DFT results

We ran r²SCAN ΔSCF on r²SCAN+rVV10 geometries on an I atom (bonded to Hf, and to 3 W of the surface; one of 2 alike) of intact adsorbed HfI4 on clean W(110) surface (0.88 nm⁻² coverage) (remark: not checked against measurements; partly dissociated, with a bond stretched by over 18%) and found that its I 3d5/2 XPS chemical shift referenced to I bonded to Hf in the free HfI<sub>4</sub> molecule after addition of the adsorbate-free surface's work function is -0.89 eV, its I 3d5/2 XPS shift due to initial-state effects, relative to Hf-bound I in HfI<sub>4</sub> vapor, after adding the work function of the surface without adsorbate is 1.71 eV and its electronic relaxation part of the work-function-corrected iodine 3d5/2 XPS shift vs. I attached to Hf in HfI<sub>4</sub> vapour (Φ of the adsorbate-free surface added) is -2.60 eV.
When an I atom (bonded to Hf, and to Al of the surface; one of 3 alike) of intact adsorbed HfI4 on clean α-Al<sub>2</sub>O<sub>3</sub>(0001) (0.73 nm⁻² coverage) is calculated with HSE06 ΔSCF on r²SCAN+rVV10 geometries (remark: not checked against measurements; at best metastable, as a reacted form is lower), the I 3d5/2 core-level shift (CLS) from the line of I bound to Hf in gas-phase HfI<sub>4</sub> is -1.40 eV.